Simulation summary

ZnBe4S5 in Imm2, temperature: 300, bands: hse06, carriers: holes, doping: 19 by r2SCAN's bands fitted to HSE06's (with spin-orbit coupling) → E_CBM − E_VBM of the bands used (HSE06+SOC) 3.83 eV